First-principles data

- NaCl-type indium arsenide, indium-site hafnium (HfIn), 1-in-16 replacement: HISS density of states within about 0.4 eV of the Fermi energy 0.392 states/eV per atom
- Tl2HgSnTe4 (space group I-42m), (100) surface, 12.6 Å film: HISS+SOC E_vac − E_VBM 5.71 eV